First-principles data

- 4H-SiC, point defect Co_C, polytype 4H, site C(k), defect charge +1, Co relaxed off-site (akin to interstitial + adjacent vacancy), defect density 1e20 cm^-3, scattering by free carriers excluded, direction-averaged: PBEsol (partly with r²SCAN force constants) + T-matrix and Boltzmann transport (remark: the same calculation in r2SCAN missed its lab check on dopants that give free carriers; the defect's scattering is probably a little low; from a small supercell, whose images affect the defect strongly; rough, as a distortion around the defect is nearly unstable) reduction of the lattice thermal conductivity at 300 K 72 %, added thermal resistivity at 300 K 6.1 m K/kW